Calculated properties

## O interstitial at the SiO2/Si0.5Ge0.5(001) interface (Si0.5Ge0.5 strained to Si), 0.8 Å into the Si0.5Ge0.5 from interface 2, bonded to 2 Si at charge 0, bonded to 2 Si at charge -2
r2SCAN results
remark: one site in one model; one charge is only metastable; its rebonding leaves an atom further out short of a bond; not converged with the cell's size; its depth differs with its charge; the same calculation in HSE06 missed its lab check
thermodynamic charge-state transition energy (0/-1) from the valence band top of Si0.5Ge0.5: 2.17 eV
thermodynamic charge-state transition energy (0/-2) from the valence band top of Si0.5Ge0.5: 1.40 eV